Simulation summary

Within r2SCAN with HSE06 band edges, a Br self-interstitial in Li<sub>6</sub>NBr<sub>3</sub> (space group Ibca) is found to have a no. of unpaired electrons for defect charge +1 of 0.00, a no. of unpaired electrons for defect charge 0 of 1 and a no. of unpaired electrons for defect charge -1 of 0.00. Within r2SCAN+rVV10 with HSE06 band edges, Br substituting for S in Ba<sub>2</sub>P<sub>2</sub>S<sub>6</sub> (space group P2<sub>1</sub>/c) (4e site at (0.31, 0.53, 0.25), most favorable growth conditions for the defect) is found to have a defect formation energy with E<sub>F</sub> halfway between the VBM and CBM of 1.54 eV. Within r2SCAN+rVV10, the (0 2 1) surface plane of In<sub>2</sub>Te (space group Cmcm) (outermost layer Te, subsurface In) is found to have an outward displacement of the outermost Te atoms relative to the slab centre of 0.39 Å. The (1 1 0) surface plane of B20 AuBe (outermost layer a half-occupied layer of Be, subsurface AuBe) was studied in r2SCAN, where its work function equals 4.7 eV. Within r2SCAN, the (001) surface of HfAu4In (space group C2/m) (ending in Au over Au and Hf) is found to have a work function of 4.6 eV. Within HSE06, Ge substituting for In in InP is found to have a (+/0) charge transition level below the CBM of 0.00 eV. AuSiTe (space group C2/m) was studied in r2SCAN+rVV10, where its calculated E<sub>g</sub> (monolayer) equals 0.00 eV. Interstitial H in Rb2Bi2(SeO3)3F2 (space group Cm) (in the growth that favours it most) was studied in r2SCAN with HSE06 band edges, where its E<sub>form</sub> at the VBM (q = +1) equals -1.23 eV, its E<sub>form</sub> at the VBM (q = 0) equals 2.46 eV and its E<sub>form</sub> at the VBM (q = -1) equals 4.71 eV. A substitutionally disordered alloy of (Y<sub>0.104</sub>Sc<sub>0.896</sub>)<sub>2</sub>O<sub>3</sub> (space group Ia-3) was studied in r2SCAN, where its heat of formation equals -3.8 eV atom⁻¹. Al substituting for Si in Cu<sub>2</sub>ZnSiTeS<sub>3</sub> (space group Cm) was studied in r2SCAN with HSE06 band edges, where its no. of unpaired electrons for defect charge 0 equals 1 and its no. of unpaired electrons for defect charge -1 equals 0.00. Within r2SCAN, the (101) surface of RhPtIn4 (space group P4/mmm) (ending in 2 In over RhPt) is found to have a work function of 4.1 eV. Within HSE06, a vacancy on the Si sublattice in Tl<sub>2</sub>SiS<sub>3</sub> (space group P-1) is found to have a (2+/0) charge transition level above the VBM of 0.38 eV, a (2+/0) charge transition level below the CBM of 2.26 eV, a (0/2-) charge transition level above the VBM of 1.46 eV, a (0/2-) charge transition level below the CBM of 1.18 eV, a (2-/4-) charge transition level above the VBM of 1.81 eV and a (2-/4-) charge transition level below the CBM of 0.83 eV.